First-principles data

crystal, space group, method, result
Sr4LaO(BO3)3, Cm, r2SCAN + SOC, SOC-corrected r2SCAN band gap 4.62 eV
monoclinic IrRb₅O₆, "C2/m, #12", DFT-HSE06, theoretical band gap 1.0 eV
tetragonal PtRb₂I₄, "I4/mmm, #139", r2SCAN+rVV10, me* (DOS) 2.0 m0; conduction-band effective DOS at 300 K 7e+19 cm⁻³; energy separation to the next conduction band 3.16 eV; hole effective mass mp* 2.6 m0; density of states effective mass of holes 4.4 m0; hole effective density of states (Nv) at 300 K 2.3e+20 cm⁻³
monoclinic AgTlSbBr₅, "C2/c, #15", r2SCAN+rVV10, closest Ag–Br contact distance 2.66 Å; closest Sb–Br contact distance 2.78 Å; closest Tl–Br contact distance 3.24 Å